DFT results

Cu₃NbSe₄(100)/tetragonal BaTiO₃(100) heterojunction by r2SCAN+rVV10 with HSE06 band edges => valence offset (film less substrate) -0.144 eV, conduction offset (film less substrate) -1.28 eV
Zr₅Te₄(110) on TaAs(001) by r2SCAN+rVV10 => shortest distance across 2.66 Å, contact potential -0.598 eV